At the DFT-LDA level, charge-compensated Al-doped tetragonal ZrO2 (P42/nmc) with Al on 6.25% of cation sites and vacancies on 1.56% of O sites (clamped to the polar phase's (111) plane at +3% biaxial strain, in its own lowest orientation, one quasi-random Zr30Al2O63 cell) (remark: not checked against measurements; the tetragonal cell is distorted, and is tetragonal only on average) shows an average high-frequency dielectric constant ε∞ of 5.33.
At the HSE06 hybrid DFT level, Al/Ta co-doped tetragonal ZrO2 (P42/nmc) with 3.12% Al and 3.12% Ta on the cation sites (stress-free, one quasi-random Zr30AlTaO64 cell) (remark: not checked against measurements) shows an average high-frequency dielectric constant ε∞ of 4.68.